DFT results

WMoC2 (P-3m1) was studied in optB88-vdW, where its mean density of states in a window of roughly ±0.4 eV centred on EF equals 0.310 states/eV per atom. a (100)-oriented Mg2SnSiN4 surface (I-4) (film thickness 4.7 Å) was studied in PBE, where its surface energy equals 1.54 J/m².